Calculated properties

crystal  case  functional  remark  result
amorphous Si3N4 surface with 4.3 NH2 and 4.3 NH groups per nm²  surface Si atom (bonded to 3 N, and to I of the adsorbate; 1.5 Å below the adsorbate-free surface's top heavy atom) beside reacted HfI4 (split into HfI3 (on N) and I (on Si)), coverage = 0.86/nm2  r2SCAN on r2SCAN+rVV10 geometries  one small patch, and a learned potential made the glass; the surface is metastable, as it has a lower form; other products may be lower  ground-state Bader charge of Si 2.84 e; net Bader charge of the core-ionized silicon atom, core-hole charge included 2.26 e
isolated neutral Ru–Xe diatomic system  lowest state found, referenced to the free atoms  scalar-relativistic PBE0  not checked against measurements  energy relative to the separated atoms at R = 1.4 Å 50.87 eV; energy relative to the separated atoms at R = 1.5 Å 33.60 eV; energy relative to the separated atoms at R = 1.6 Å 22.31 eV; energy relative to the separated atoms at R = 1.8 Å 9.566 eV; energy relative to the separated atoms at R = 2 Å 3.952 eV; energy relative to the separated atoms at R = 2.2 Å 1.645 eV